Simulation summary

HfGe2 [P6222]; r2SCAN+SOC (remark: doubtful: it includes the strain energy of another functional's geometry); formation energy: -0.42 eV per atom
Zr$_2$TaSe$_6$ [C2/m], sheet, 1 layer; rVV10; formation energy: -0.99 eV per atom
Co$_3$Pt$_2$Cu$_7$ [P2/m]; r2SCAN; formation energy: -0.02 eV per atom
GaAl$_3$P$_2$Sb$_2$ [Cm]; SevenNet-l3i5+D3(BJ) (machine-learned potential); formation energy: -0.27 eV per atom
Pd3Te4 [R-3m]; PET-OMAD-S (machine-learned potential); formation energy: -0.30 eV per atom
Ca2Pd3Sn2 [R3m]; LDA (remark: doubtful: it includes the strain energy of another functional's geometry); formation energy: -0.74 eV per atom
Ca4Zn2Cd2As3P [Pm]; PBEsol+D3 (remark: doubtful: it includes the strain energy of another functional's geometry); formation energy: -0.73 eV per atom
V$_4$AuCuC$_2$ [P-6m2]; GAM (remark: doubtful: it includes the strain energy of another functional's geometry); formation energy: 0.01 eV per atom
Mg$_2$Y$_3$ [P4/mmm]; PET-MAD-S 1.6 (machine-learned potential); formation energy: -0.09 eV per atom
Rh$_4$NiPdZn$_6$ [I4/mmm]; vdW-DF-C09 (remark: doubtful: it includes the strain energy of another functional's geometry); formation energy: -0.48 eV per atom
Ir$_2$RhCo$_3$ [P3m1]; HSE06 (remark: doubtful: it includes the strain energy of another functional's geometry); formation energy: -0.04 eV per atom
Hf$_2$ZrO [C2]; r2SCAN; formation energy: -1.52 eV per atom